PBE gives TiSi2O6 (C2) a mean distance from the Ti site to its 4 nearest neighbours of 1.814 Å.

SCAN predicts that Ti2TaWN4 (P3m1) (biaxial ε_∥ = +1.5%, (0001) plane) has a density of states within about 0.2 eV of the Fermi level of 0.404 states/eV per atom.

PBE+D3(BJ) predicts that HfSnSe4 (P-3m1) has a formation energy of -0.84 eV per atom.

PBE predicts that KLaSn2O6 (P4/mmm) (remark: doubtful: it includes the strain energy of another functional's geometry) has a formation energy of -1.91 eV per atom.

PBEsol gives a 2D form of ZnSnO2 (remark: doubtful) an electron affinity of 2.04 eV.

PBEsol gives CrMnO4 (P2_1/m) (+0.8% uniaxial strain parallel to [001]) a largest spin moment on one atom of 2.792 μB, an energy relative to the unstrained cell of 0.170 meV/atom and a uniaxial stress, positive in tension of 0.835 GPa.

PBE+D3(BJ) predicts that GaAlNAs (P3m1) (biaxial ε_∥ = +2%, (0001) plane) has a density of states within about 0.4 eV of the Fermi level of 0.097 states/eV per atom.

In the lab, unstrained MnAu2 (tetragonal, I4/mmm) shows a saturation moment per atom of 1.13 μB (in a saturating field, field-induced ferromagnetic state, fields up to 300 kOe, pulsed-field magnetization). PBE predicts that MnAu2 (I4/mmm) (biaxial ε_∥ = +1.5%, (001) plane) has a net magnetic moment of 1.34 μB per atom.